Calculated properties

Crystal	Symmetry	Case	Method	Remark	Result
monoclinic HfO2	P21/c	vacancy of O next to interstitial H, charge +1, on the O site with 3 Hf at 2.04 to 2.14 Å, atom: Hf with 6 O at 2.03 to 2.18 Å and 1 H at 2.17 Å, 2.1 Å from the defect	HSE06 ΔSCF on r2SCAN geometries	such values missed their lab check, which had only other elements; the H fills the vacancy; the frozen core may make Hf's shifts 10 to 20% too large	ΔBE(Hf 4f) vs. defect-free bulk 0.43 eV
monoclinic HfO2(001)/amorphous SiO2 stack	-	Hf atom (bonded to 6 O at 1.88 to 2.73 Å; 2.6 Å from the defect's centre; 0.7 Å into the monoclinic HfO2 from the interface) at an O vacancy (charge +2; 2.6 Å into the monoclinic HfO2 from the interface) in a stack	r2SCAN ΔSCF on HSE06 geometries	atoms' shifts narrowly missed their lab check; one small model of the interface; the frozen core made Hf's shifts 21% too large in test molecules	shift in the hafnium 4f binding energy from its average in the interior of the monoclinic HfO2 in the structure without the defect 0.48 eV